Computed values

Compound & Space group & Case & Theory & Density of states within about 0.2 eV of the Fermi level [states/eV per atom] \\
\hline
monoclinic Pt2GeSi & P21/m & (010) surface plane, 7.3 Å thick film & GGA-PBEsol & 0.394 \\